Formula; Case; Method; Result
gaseous ZrCl2(OH); name: dichloro(hydroxo)zirconium; ωB97X-D3(BJ); "Zr-Cl distance (center to ligand) 2.353 Å; Zr-O distance 1.900 Å; Cl-Zr-Cl angle 122 degrees; Cl-Zr-O angle 119 degrees"
gaseous ZrCl4(PMe3); name: tetrachloro(trimethylphosphine)zirconium; ωB97X-D3(BJ); "Zr-Cl distance (center to ligand) 2.358 Å; Zr-P distance 2.735 Å; smallest Cl-Zr-Cl angle 99 degrees; largest Cl-Zr-Cl angle 118 degrees; smallest Cl-Zr-P angle 80 degrees; largest Cl-Zr-P angle 179 degrees"
gaseous ZrCl2(OH)2⁺; doublet, cation of: dichlorodihydroxozirconium; ωB97X-D3(BJ); "Zr-Cl distance (center to ligand) 2.438 Å; Zr-O distance (center to ligand) 1.864 Å; Cl-Zr-Cl angle 66 degrees; Cl-Zr-O angle 116 degrees; O-Zr-O angle 116 degrees"
gaseous ZrCl2(OiPr)2; -; PBE0-D3(BJ); "Zr-Cl distance (centre to ligand) 2.373 Å; Zr-O distance (centre to ligand) 1.884 Å; intrinsic atomic orbital charge on the central Zr 1.44 e; Bader charge on the central Zr 2.51 e"
gaseous ZrCl2⁺; doublet, cation of: zirconium dichloride; ωB97X-D3(BJ); "Zr-Cl distance (center to ligand) 2.250 Å; Cl-Zr-Cl angle 113 degrees"
gas-phase reaction ZrF4 + HCl → ZrClF3 + HF; -; ωB97X-D3(BJ); "Zr-Cl distance (new bond in the first product) 2.34 Å; Zr-Cl Mayer bond order (new bond in the first product) 1.04; Hirshfeld charge on the Zr in the first product 0.96 e; H-F distance (new bond in the second product) 0.93 Å; H-F Mayer bond order (new bond in the second product) 0.97"
gaseous ZrCl2(NEtMe)⁻; singlet, anion of: dichloro(ethylmethylamido)zirconium; ωB97X-D3(BJ); "Zr-Cl distance (center to ligand) 2.410 Å; Zr-N distance 2.047 Å; Cl-Zr-Cl angle 124 degrees; smallest Cl-Zr-N angle 115 degrees; largest Cl-Zr-N angle 120 degrees"